Simulation summary

According to r²SCAN, an In atom (bonded to 6 O; 3.89 Å from the defect) at an O vacancy (charge 0; the missing O was bonded to 3 In; nearest metals In at 1.7 Å, In at 2.0 Å, In at 2.6 Å, In at 3.8 Å and In at 3.8 Å) in amorphous In2O3 (remark: not checked against measurements; a learned potential made the glass; it may ionize in a larger cell; with the core hole its sign may differ) has an initial-state In 1s binding-energy shift (relative to its element's mean in the defect-free film) of -0.12 eV and an initial-state In 1s binding-energy shift (relative to the same atom without the defect) of -0.09 eV.
According to r²SCAN, an In atom (bonded to 5 O; 3.98 Å from the defect) at an O vacancy (charge +2; the missing O was bonded to 2 In and 1 Zn; nearest metals Zn at 2.0 Å, In at 2.1 Å, In at 2.3 Å, Zn at 2.7 Å and Zn at 3.1 Å) in InGaZnO₄ (amorphous) (remark: not checked against measurements; a learned potential made the glass; without the cell's charged background, about 0.2 eV higher per unit of positive charge; with the core hole its sign may differ) has an initial-state In 1s binding-energy shift (relative to its element's mean in the defect-free film) of 0.33 eV and an initial-state In 1s binding-energy shift (relative to the same atom without the defect) of 0.23 eV.
According to r²SCAN, an In atom (with a share of the trapped electrons; neighbours O at 2.12, 2.16, 2.25, 2.25 and 2.26 Å; nearest metal In at 2.82 Å; 2.38 Å from the defect) at an O vacancy holding one H (charge -1; as H on metal; the missing O was bonded to 3 In and 1 Zn; nearest metals Zn at 1.7 Å, In at 2.1 Å, In at 2.4 Å, In at 2.5 Å and In at 3.5 Å) in amorphous In-Ga-Zn oxide (In:Ga:Zn = 3:1:2) (remark: not checked against measurements; a learned potential made the glass; it may ionize in a larger cell; metals trap two of the electrons, and in HSE06 such forms are almost never as stable as charge +1; without the cell's charged background, about 0.2 eV higher per unit of positive charge; with the core hole its sign may differ) has an initial-state In 1s binding-energy shift (relative to its element's mean in the defect-free film) of -0.22 eV and an initial-state In 1s binding-energy shift (relative to the same atom without the defect) of -0.23 eV.
According to r²SCAN, an In atom (bonded to 6 O; 3.97 Å from the defect) at interstitial H (charge -1; as H on metal; nearest metals Zn at 1.6 Å, In at 2.0 Å, In at 2.4 Å, Zn at 2.8 Å and Ga at 3.7 Å) in amorphous InGaZnO_x (In/Ga/Zn molar ratio 2/1/1) (remark: not checked against measurements; a learned potential made the glass; usually not the lowest form at this charge; includes a lasting rearrangement of the glass; without the cell's charged background, about 0.2 eV higher per unit of positive charge; with the core hole its sign may differ) has an initial-state In 1s binding-energy shift (relative to its element's mean in the defect-free film) of -0.21 eV and an initial-state In 1s binding-energy shift (relative to the same atom without the defect) of -0.03 eV.
According to r²SCAN, an In atom (bonded to 5 O; to 6 O without the defect; 2.38 Å from the defect) at an O vacancy (charge 0; the missing O was bonded to 3 In; nearest metals In at 2.0 Å, Zn at 2.2 Å, In at 2.4 Å, In at 2.5 Å and In at 2.9 Å) in amorphous In-Ga-Zn oxide (In:Ga:Zn = 5:1:3) (remark: not checked against measurements; a learned potential made the glass; the structure isn't a minimum in HSE06; it may ionize in a larger cell; with the core hole its sign may differ) has an initial-state In 1s binding-energy shift (relative to its element's mean in the defect-free film) of 0.26 eV and an initial-state In 1s binding-energy shift (relative to the same atom without the defect) of 0.34 eV.